{"compound": "tetragonal VFeN₂", "space_group": "P4̄m2", "system": "-3% uniaxial strain along [100]", "method": "DFT (r2SCAN)", "magnetic moment [μB/atom]": 0.7}